## the reaction N2* → 2 N* on Rh(211) precovered with 9.4 NH per nm², 1.07 nm² cell
optB88-vdW//rev-vdW-DF2 results
remark: the same calculation in rev-vdW-DF2 missed its lab check on clean surfaces' barriers; the layer rearranges into a higher form than its reference, and a lower one may exist; the barrier may be too high, as the path starts above the reactants' lowest state
E$_a$ of the reverse step, with the products adsorbed apart as the reference: 0.76 eV

## corundum (Al$_2$O$_3$), defect pair of a substitutional silicon impurity at the aluminum site and a substitutional zirconium impurity at the aluminum site, charge state -2
DFT (r2SCAN) results
mean Bader charge on 3 O atoms at 6.1 Å from the defect centre: -1.65 e